Computed values

Calculations on AgPdPb8 (space group C222) with DFT (PBEsol) (remark: doubtful: the cell and its end members may not have kept one structure) yield an energy relative to the composition-weighted average of PdPb4 and AgPb4 in their Ccce forms of -3.966 meV per atom.